Simulation summary

Calculations on an AuBa electrode on SiO₂ with r²SCAN with HSE06 band edges (remark: a learned potential made the glass; doubtful) yield a hole barrier of 6.32 eV.
Calculations on Sc3Au on amorphous ZrO2 with r²SCAN with HSE06 band edges (remark: a learned potential made the glass; doubtful) yield a hole barrier of 4.26 eV.
Calculations on the SrZrO₃/4H-SiC insulator-semiconductor interface with r²SCAN with hybrid band edges (remark: a learned potential made the glass) yield a hole barrier of 2.76 eV.
With r²SCAN with HSE06 band edges, we obtain for a GaTi electrode on Al₂O₃ (remark: a learned potential made the glass; doubtful) a hole barrier of 4.32 eV.
With r²SCAN with HSE06 band edges, we obtain for Hf on amorphous HfO2 (remark: a learned potential made the glass; doubtful) a hole barrier of 4.42 eV.
With r²SCAN with HSE06 band edges, we obtain for BaCu on amorphous SiO2 (remark: a learned potential made the glass; doubtful) a hole barrier of 6.27 eV.
With r²SCAN with HSE06 band edges, we obtain for an Ir₃Ta electrode on ZrO₂ (remark: a learned potential made the glass; doubtful) a hole barrier of 3.40 eV.
Calculations on cubic Pt(110)/tetragonal Pb₂ZrTiO₆(110) [perovskite (100)] with r²SCAN+rVV10 with HSE06 band edges (remark: this method failed a lab check: a barrier's change between two metals on one substrate) yield a hole barrier of 1.95 eV.
With r²SCAN with HSE06 band edges, we obtain for Pd3Al on amorphous Al2O3 (remark: a learned potential made the glass; doubtful) a hole barrier of 3.66 eV.
With r²SCAN with HSE06 band edges, we obtain for Al3Pt on amorphous HfO2 (remark: a learned potential made the glass; doubtful) a hole barrier of 4.40 eV.
With r²SCAN with HSE06 band edges, we obtain for a CdPt electrode on Al₂O₃ (remark: a learned potential made the glass; doubtful) a hole barrier of 3.94 eV.
With r²SCAN with HSE06 band edges, we obtain for BaSi on amorphous HfSiO4 (remark: a learned potential made the glass; doubtful) a hole barrier of 5.14 eV.
Calculations on the Si₀.₇Mg₀.₃O₁.₇/GaN insulator-semiconductor interface with r²SCAN with hybrid band edges (remark: a learned potential made the glass) yield a hole barrier of 1.56 eV.
With r²SCAN with HSE06 band edges, we obtain for a HfPt electrode on Al₂O₃ (remark: a learned potential made the glass; doubtful) a hole barrier of 4.42 eV.
Calculations on the 1L BiOCl/Ti₃C₂Cl₂ interface with r²SCAN+rVV10 with HSE06 band edges (remark: this method failed a lab check: a barrier's change between two contacts, against spectra) yield a hole barrier of 3.58 eV.
With r²SCAN with HSE06 band edges, we obtain for AuPt on amorphous ZrO2 (remark: a learned potential made the glass; doubtful) a hole barrier of 2.93 eV.
With r²SCAN with hybrid band edges, we obtain for amorphous Ta0.7La0.3O2.2 on GaN (remark: a learned potential made the glass) a hole barrier of 0.978 eV.
Calculations on Be3Ir on amorphous HfO2 with r²SCAN with HSE06 band edges (remark: a learned potential made the glass; doubtful) yield a hole barrier of 4.25 eV.
With r²SCAN with HSE06 band edges, we obtain for a CaIr electrode on Al₂O₃ (remark: a learned potential made the glass; doubtful) a hole barrier of 5.03 eV.
Calculations on amorphous Al0.5Si0.5N1.17 on 4H-SiC with r²SCAN with hybrid band edges (remark: a learned potential made the glass) yield a hole barrier of -0.0160 eV.
Calculations on Ru3Al on amorphous HfO2 with r²SCAN with HSE06 band edges (remark: a learned potential made the glass; doubtful) yield a hole barrier of 3.65 eV.
With r²SCAN+rVV10 with HSE06 band edges, we obtain for cubic Au(111)/cubic CsPbBr₃(110), lattice match 3 (remark: this method failed a lab check: a barrier's change between two metals on one substrate) a hole barrier of 0.404 eV.
With r²SCAN with hybrid band edges, we obtain for the Hf₂Sc₂O₇/GaN insulator-semiconductor interface (remark: a learned potential made the glass) a hole barrier of 1.03 eV.
With r²SCAN+rVV10 with HSE06 band edges, we obtain for P63/mmc Ti(0001) on Pnma CsPbBr3(010) (remark: this method failed a lab check: a barrier's change between two metals on one substrate) a hole barrier of 0.991 eV.
Calculations on a Pt₃Si electrode on Al₂O₃ with r²SCAN with HSE06 band edges (remark: a learned potential made the glass; doubtful) yield a hole barrier of 3.32 eV.
With r²SCAN with HSE06 band edges, we obtain for a Pt₃La electrode on ZrO₂ (remark: a learned potential made the glass; doubtful) a hole barrier of 3.68 eV.
Calculations on Os3Hf on amorphous Al2O3 with r²SCAN with HSE06 band edges (remark: a learned potential made the glass; doubtful) yield a hole barrier of 4.36 eV.
With r²SCAN with HSE06 band edges, we obtain for a Mg electrode on Al₂O₃ (remark: a learned potential made the glass; doubtful) a hole barrier of 4.96 eV.
With r²SCAN+rVV10 with HSE06 band edges, we obtain for tetragonal In(101)/orthorhombic CsPbBr₃(010) (remark: this method failed a lab check: a barrier's change between two metals on one substrate) a hole barrier of 1.42 eV.
With r²SCAN with HSE06 band edges, we obtain for a TiSi₃ electrode on ZrO₂ (remark: a learned potential made the glass; doubtful) a hole barrier of 3.88 eV.